Calculated properties

Within r²SCAN, PdGeF₆ in R3̄, rhombohedral is found to have a mean Bader charge on palladium atoms of 1.43 e, a mean Bader charge on germanium atoms of 2.81 e and a mean Bader charge on fluorine atoms of -0.71 e. Within r²SCAN, TcSr₂O₄ in I4/mmm, tetragonal is found to have an in-plane (ab) electron effective mass of 1.4 m0 and an effective electron mass in the c direction of 1.4 m0. Within r²SCAN+rVV10, Dy₄BIBr₄ in C2/m, monoclinic is found to have a shortest Dy–B distance of 2.48 Å, a shortest Dy–Br distance of 2.86 Å and a shortest Dy–I distance of 3.19 Å. Within r²SCAN, Mn₄ZnS₈ in F4̄3m, cubic is found to have a saturation magnetization of 0.67 T and a DOS spin polarization at E_F of 100 %. BaGd2Si2S8 in Cc was studied in r²SCAN, where its mean atomic volume equals 24.2 Å^3/atom. NiCrAs₂ in Pnnm, orthorhombic was studied in r²SCAN, where its formation energy per atom equals -0.29 eV/atom. In₃Ag₄Ca₂ in P3̄m1, trigonal was studied in r²SCAN, where its electronic DOS at the Fermi energy equals 0.36 per eV per atom. Within r²SCAN, RhMgCa₂O₆ in P2₁/c, monoclinic is found to have a shortest Rh–O distance of 1.92 Å, a shortest Mg–O distance of 2.03 Å and a shortest Ca–O distance of 2.32 Å. AlMnCr₂ in P4mm, tetragonal was studied in r²SCAN, where its σ_abs/V for a small spherical nanoparticle in water at λ = 400–700 nm equals 10 μm²/μm³ and its σ_abs/V for a small spherical nanoparticle in water at λ = 700–1350 nm equals 4.9 μm²/μm³. Al₅Pd₄Co in P4/mmm, tetragonal was studied in r²SCAN, where its elastic modulus c11 equals 230 GPa, its elastic modulus c12 equals 141 GPa, its elastic modulus c13 equals 144 GPa, its elastic modulus c33 equals 229 GPa, its elastic modulus c44 equals 99.5 GPa and its elastic modulus c66 equals 98.9 GPa. Al₂AgMg₈ in Immm, orthorhombic was studied in r²SCAN, where its Re ε_r at 633 nm wavelength equals -28 and its ε″(633 nm) equals 29. Cs4Sc3NpSe8 in R-3m was studied in r²SCAN+rVV10, where its electric field gradient (EFG) V_zz at scandium nuclei equals 0.78 ×10²¹ V/m², its Sc-site field-gradient asymmetry parameter equals 0.75, its magnitude of the Sc quadrupole coupling constant equals 4.17 MHz and its highest Sc NQR frequency equals 0.839 MHz.